Computed values

| crystal | space group | theory | lead of the best altermagnetic order over the best other [meV per magnetic atom] |
|---|---|---|---|
| orthorhombic MnYSi | Pnma | r2SCAN | -24.5 |
| GdCoC | P42/mmc | r2SCAN | -62.6 |
| monoclinic nickel(II) metaphosphate | C2/c | r2SCAN+U | -1.3 |
| monoclinic Ni2O5S | C2/m | r2SCAN+U | -5.9 |